Computed values

Formula & Symmetry & Case & Theory & Surface energy γ [J/m^2] \\
\hline
cadmium zinc telluride CdZnTe$_2$ & No. 156 & (11-20) facet, thickness t = 6.7 Å & SevenNet-l3i5 (machine-learned potential) & 0.16 \\